When the (131) surface of LiNi4CrO6 in C2/m is calculated with r²SCAN, the r2SCAN energy change on adsorption of H₂ without dissociation is -0.16 eV. We ran r²SCAN on tetragonal TiAlGd₂CaNaO₈ in #113 and found that its enthalpy of formation is -3.34 eV atom⁻¹. We ran r2SCAN+rVV10 on tetragonal InBeMgCuTe₄ in #82 and found that its volume per atom is 28.6 A^3/atom. When orthorhombic NiMn in #74 is calculated with r²SCAN, the enthalpy of formation is -0.26 eV atom⁻¹. When the (210) surface plane of orthorhombic IrHfAs in #62 is calculated with r²SCAN, the surface formation energy is 1.15 J/m². When RbI (Fm-3m) is measured, the cohesive energy is 124.6 kcal/mol, or 2.702 eV per atom. When RbI (cubic, Fm-3m) is measured, the density is 3.55 g/cm³ (298 K). When orthorhombic rubidium iodide in #63 is calculated with r2SCAN+rVV10, the volumetric mass density is 3.95 g/cm^3, the energy above the convex hull of competing phases is 15 meV atom⁻¹ and the energy of cohesion is 2.84 eV atom⁻¹. We ran r²SCAN on the (114) surface plane of tetragonal Ni₂CoTa in #139 and found that its surface formation energy is 2.88 J/m². When ZrGa2Al in P-3m1 is calculated with r²SCAN, the net magnetic moment μ is 0.00 μB per atom. We ran HSE06 on rhombohedral Pb₅O₈ in #166 and found that its volume per atom is 17.2 A^3/atom. When LiYTe2 in P-3m1 is calculated with r²SCAN, the volumetric mass density is 5.05 g/cm^3, the energy above the convex hull of competing phases is -28 meV atom⁻¹ and the energy of cohesion is 4.10 eV atom⁻¹. We ran r²SCAN on Eu6Cu22Cd in Fm-3m and found that its volume per atom is 16.3 A^3/atom. When orthorhombic InNi₂Sm₂ in #65 is calculated with r²SCAN (remark: 4f moments left out), the net magnetic moment μ is 0.00 μB per atom. When orthorhombic SnCs₂Te₄ in #62 is calculated with PBEsol, the bulk elastic modulus is 18 GPa. When the (110) surface of YPt8Cu4 in I4/mmm is calculated with r²SCAN, the vacuum work function is 5.10 eV. We ran HSE06 on orthorhombic Al₂AsSCl in #25 and found that its theoretical minimum vertical gap between the valence and conduction bands is 1.75 eV and its theoretical band-gap energy (incl. SOC) is 1.61 eV. We ran r2SCAN+rVV10 on tetragonal ordered Mg₀.₅Zn₆.₅P₂Se₄ in #111 and found that its net magnetic moment μ is 0.00 μB per atom.